crystal	space group	system	theory	remark	result
bare monoclinic ZrO2(-111)	-	C atom (bonded to 3 H and N, and to Zr of the surface) of intact adsorbed HfCp(NMe2)3, coverage 0.75 per nm²	HSE06 ΔSCF on r2SCAN+rVV10 geometries	not checked against measurements	binding-energy shift of the C 1s photoelectron line from that of C with 3 H and one N as bonded neighbours in the gaseous HfCp(NMe2)3 precursor 0.16 eV
methylated amorphous SiO2 (a model of SiOCH), with 2.8 Si-CH3 and 1.4 OH per nm²	-	(2,4-dimethylpentadienyl)(ethylcyclopentadienyl)ruthenium adsorbed on a full inhibitor layer of bis(dimethylamino)dimethylsilane (bound by SiMe2(NMe2)2 + H* → SiC4H12N* + C2H7N; 0.7 per nm²), 1.45 nm² cell	transition-state theory on ωB97M-V//r2SCAN+rVV10	not checked against measurements; one patch of a glass that a learned potential made; the slab may have a lower form; with estimated vibrations	Arrhenius E_a for molecular desorption at 250 °C 0.73 eV; log10[k_des,mol (s⁻¹)] at 150 °C 10.1; log10[k_des,mol (s⁻¹)] at 250 °C 11.8; log10[k_des,mol (s⁻¹)] at 350 °C 12.9
4H-SiC	P63mc	As on Si's site next to a vacancy of Si, in the lowest form on its migration path	HSE06	a rival form or path lies close; not checked against measurements	min eig(P_ij), elastic dipole tensor, q = +1, E_F − E_VBM = 0 (positive for expansion) -28.8 eV; median eigenvalue of P_ij for q = +1 and E_F = E_v (positive = lattice expansion) -2.0 eV; maximum eigenvalue of the elastic dipole tensor P_ij for q = +1 and E_F = E_VBM (positive = expansive) 1.9 eV
splitting of adsorbed Ta(NH3)Br into adsorbed Ta(NH3) and one bromine adatom on the nitrogen-terminated (10-11) plane of epsilon-phase TaN	-	-	rev-vdW-DF2	-	breaking Ta-Br bond distance at the TS 3.08 Å; magnitude of the imaginary frequency at the transition state in the rigid-slab approximation 44 1/cm; total net Bader charge of the adsorbed species in the TS geometry 0.57 e; zero-point energy correction to the forward activation energy -0.02 eV
N* on Ir(111)	-	-	rev-vdW-DF2	this method missed its lab check	reaction energy of formation from gaseous NH3 and gaseous H2 0.49 eV
acetylacetone (enol) adsorbed on bare bixbyite In2O3(111)	-	coverage 0.56 per nm², reacted: split into C5H7O2 (on In) and H (on O), 1 O-H bond opened	ωB97M-V//r2SCAN+rVV10	other products may be lower	ΔE_ads, reactive, from the gas phase (exothermic < 0) -2.90 eV
single gas-phase pair of neutral Na and Pd atoms	-	lowest-energy state found, with respect to the isolated atoms	scalar-relativistic ωB97M-V	not checked against measurements	interaction energy at a separation of 0.2 Å 9330.4 eV; interaction energy at a separation of 0.25 Å 5730.7 eV; interaction energy at a separation of 0.3 Å 3745.8 eV; interaction energy at a separation of 0.35 Å 2590.1 eV; interaction energy at a separation of 0.4 Å 1864.3 eV; interaction energy at a separation of 0.45 Å 1354.1 eV
interstitial Li in borosilicate glass at 4 B : 15 Si	-	net charge +1, Fermi energy at midgap, cell average over ground-state sites	PBEsol on r2SCAN geometries	not checked against measurements; the glass is a bond-switching model	E_sol vs. bulk Li -1.56 eV; dissolution energy with respect to a free Li atom -3.23 eV
slab model of the tetragonal HfO2 (101) surface (P42/nmc, free-standing, 3 cation layers)	-	indices referred to a 3.6 × 3.6 × 5.2 Å cell, in-plane lattice parameters optimized, as-cut areas used, clean surfaces	HSE06 on r2SCAN+rVV10 geometries	not checked against measurements; the film left that phase as it relaxed, and what it became depends on the search; the k-mesh can miss a band edge	ionisation potential averaged over the two faces 8.34 eV; electron affinity averaged over both surfaces 2.42 eV; calculated band gap (counting any surface states) 5.9 eV
rutile-phase TiO2	-	(100) epilayer with 0% biaxial strain, sp. gr. P42/mnm	DD-PBE0 on r2SCAN+rVV10 geometries	not checked against measurements	calculated band gap 3.0 eV
Si2ON2	Cmc21	interstitial B, with the pure elements as reservoirs	r2SCAN with HSE06 band edges	a lower state may be missing; not checked against measurements	E_form (E_F at midgap) 4.47 eV; most stable charge state with the Fermi level at midgap 0.00 e
the gas-phase dissociative electron attachment e⁻ + CrO2H2 → CrO2H + H⁻	-	-	PBE0-D3(BJ)//ωB97X-D3(BJ)	not checked against measurements; the double hybrid and the other functionals disagree	minimum energy thermochemically required for the reaction at 0 K 1.42 eV
Mo	Im-3m	tensile axis ∥ [221], all other σ_ij = 0	PBEsol	past the first instability in r2SCAN	true stress at 22.5% elongation 33.8 GPa; true stress at 23.5% elongation 34.1 GPa; true stress at 25% elongation 33.7 GPa; true stress at 27.5% elongation 32.4 GPa
amorphous In-Zn oxide (In:Zn = 1:5)	-	Zn atom (bonded to 4 O at 1.94 to 2.08 Å), defect-free, quenched sample 1	r²SCAN	such values missed their lab check; a learned potential made the glass	⁶⁷Zn C_Q -17.9 MHz; η (EFG) 0.61
gaseous SiOClBr	-	name: bromochlorooxosilicon	ωB97M-V//ωB97X-D3(BJ)	-	change in cation energy upon geometry optimization from the neutral structure -0.55 eV; E(anion//anion) − E(anion//neutral) -1.38 eV
H3SiO4⁻ in aqueous solution	-	singlet, protonated at O ×3; ligand, in any protonation state: silicate	B3LYP-D4/C-PCM with no outer waters	-	r(O–H) for the most positive H 0.968 Å; zero-point energy (ZPE) 118.1 kJ/mol
CrGa4	Im-3m	r2SCAN structure	r2SCAN + Boltzmann transport with a constant mean free path	this method missed its lab check; the mean Hall coefficient's sign depends on the scattering that is assumed; may not be converged	ordinary Hall effect (OHE) coefficient at 295 K (weak field, negative for electrons) 51.2 ×10⁻¹⁰ m³/C
InPd2La2	P4/mbm	r2SCAN-relaxed structure	r²SCAN	-	areal ballistic conductance for transport normal to the (001) plane 0.392 ×10¹⁵ S/m²; areal ballistic conductance for transport normal to the (100) plane 0.401 ×10¹⁵ S/m²; areal ballistic conductance for transport normal to the (110) plane 0.404 ×10¹⁵ S/m²; areal ballistic conductance for transport normal to the (101) plane 0.413 ×10¹⁵ S/m²; areal ballistic conductance for transport normal to the (111) plane 0.423 ×10¹⁵ S/m²
the aqueous cleavage of the Si-C bond of Si(OSiH3)2(OH)-CH3 (a cluster model of a low-k organosilicate) by HF	-	3 further explicit waters, etchant at 1 mol/L, associative path	ωB97M-V/SMD//B3LYP-D4	this method missed its lab check	effective activation Gibbs energy at 25 °C (maximum rise above the lowest preceding minimum, reactants included) 171.7 kJ/mol; per-bond log10 TST rate (rate in s⁻¹) for 1 M etchant at T = 25 °C -17.3; log_10 of the per-bond second-order Eyring rate constant (M⁻¹ s⁻¹) at 25 °C in the dilute limit -17.3
O-terminated TiN(111) with 1 ML O on the sites of the next N layer and H on 1/3 of the O atoms	-	RuO4 adsorbed, 0.93 nm² surface unit cell, gas-phase pressure of 10 Pa	transition-state theory on r2SCAN+rVV10	not checked against measurements; includes a rearrangement of the surface	lg θ_eq for molecular adsorption at 250 °C, with no reactions considered 0.0
otherwise uncovered silicon (001) surface with 2×1 periodicity	-	reaction SiHCl2* → SiHCl* + Cl* (decomposition of an adsorbed fragment; the group's Cl moves to a surface Si atom that is three or more bonds from its site, and its Si atom bonds to a surface Si atom that is two bonds from its site) at the two atoms of one dimer (Si-SiHCl2 and Si-H), in-plane supercell area 2.36 nm²	transition-state theory on HSE06-D3(BJ)//r2SCAN+rVV10	r2SCAN+rVV10 missed its lab check on barriers; a state with two lone dangling bonds may have a lower, spin-polarized form	log₁₀ of the first-order rate constant for crossing the barrier from the start of the path, in s⁻¹, at 400 °C 7.1; log₁₀ of the first-order rate constant for crossing the barrier from the start of the path, in s⁻¹, at 600 °C 8.3; log₁₀ of the first-order rate constant for crossing the barrier from the start of the path, in s⁻¹, at 800 °C 9.1; log₁₀ of the first-order rate constant for crossing the barrier from the start of the path, in s⁻¹, at 1000 °C 9.6
amorphous InGaZnO4 of low density (5.53 g/cm³)	-	O atom (bonded to 4 In; 3.97 Å from the defect) at interstitial H (charge +1; as a hydroxyl; nearest metals Ga at 2.4 Å, In at 2.7 Å, Ga at 2.8 Å, Zn at 2.9 Å and In at 3.5 Å)	HSE06 on r2SCAN geometries	such values missed their lab check; a learned potential made the glass	¹⁷O NMR quadrupolar coupling parameter C_Q 2.31 MHz
boron-doped wurtzite AlN (4.17% of cation sites)	-	(0001) film, equibiaxial strain 0%, one SQS realization (Al46B2N48), single polarization domain	r²SCAN	the same calculation in r2SCAN+rVV10 missed its lab check	clamped-film piezoelectric coefficient d33,f along the film normal 3.63 pm/V
GaN	-	As_Ga	DD-RSH-CAM	this charge state isn't settled	d_min(As–N), q = +2 1.82 Å; As off-site displacement, q = +2 0.01 Å; d_min(As–N), q = 0 1.91 Å; As off-site displacement, q = 0 0.02 Å